With DFT-PBEsol, we obtain for Ir2CuTa [Fm-3m] a bulk modulus of 287 GPa. With DFT-PBEsol, we obtain for Sn2GeSi [R3m] a bulk modulus of 55 GPa. Calculations on YScCu2Ge2 [P3m1] with SevenNet-l3i5 (machine-learned potential) yield a bulk modulus of 92 GPa. Calculations on BaYTe2 [P4/mmm] with MACE-MPA-0 (machine-learned potential) yield a bulk modulus of 44 GPa. Calculations on ScInPbCl6 [P312] with PET-OMat-S (machine-learned potential) yield a bulk modulus of 14 GPa. With DFT-PBEsol, we obtain for MgZrMn4 [F-43m] a bulk modulus of 196 GPa. Calculations on half-Heusler HfPtGe with optB88-vdW yield a bulk modulus of 149 GPa. With DFT-PBEsol, we obtain for SrRhGe2Si [I4mm] a bulk modulus of 95 GPa. Calculations on MgZnSe2 [I-42d] with PBEsol+D3 yield a bulk modulus of 63 GPa. Calculations on Zr2S [P63/mmc] with DFT-r2SCAN yield a bulk modulus of 125 GPa. With PET-OMat-S+D3(BJ) (machine-learned potential), we obtain for SnPtS4 [P-3m1] a bulk modulus of 45 GPa. Calculations on MgPb2SnSe4 [P2/m] with MACE-MPA-0 (machine-learned potential) yield a bulk modulus of 49 GPa. With DFT-PBEsol, we obtain for Ti4S5O [C2] a bulk modulus of 88 GPa. With DFT-PBEsol, we obtain for NbTiMo4 [Cmmm] a bulk modulus of 229 GPa. With DFT-r2SCAN, we obtain for zircon-type yttrium vanadate a bulk modulus of 141 GPa. In the lab, it shows a bulk modulus of 138 GPa. Calculations on ZrRh2Au [P4/mmm] with DFT-HSE06 yield a bulk modulus of 213 GPa. With DFT-PBEsol, we obtain for AlGa3Te6 [P1] a bulk modulus of 27 GPa. With PET-OMat-S (machine-learned potential), we obtain for Ni2CuIn [I-4m2] a bulk modulus of 140 GPa. With DFT-PBEsol, we obtain for Nb4Ni [C2/m] a bulk modulus of 184 GPa. Calculations on CrCoNi3 [Cm] with PET-OMat-S (machine-learned potential) yield a bulk modulus of 184 GPa. Calculations on SnGe5Pb2 [Cmm2] with PET-OMAD-S (machine-learned potential) yield a bulk modulus of 48 GPa. Calculations on MoPtCu [P-6m2] with DFT-HSE06 yield a bulk modulus of 256 GPa. Calculations on Al2Cu3Ge [R-3m] with PET-OMat-S (machine-learned potential) yield a bulk modulus of 98 GPa. With DFT-PBEsol, we obtain for BaLaCu2Zn2 [P-3m1] a bulk modulus of 49 GPa.